When Cs2MgTiBr6 (P-3m1) is calculated with PET-OMat-S (machine-learned potential) (remark: doubtful: the cell and its end members may not have kept one structure), the energy of mixing from CsTiBr3 and CsMgBr3 in the P63/mmc structure is 16.66 meV/atom.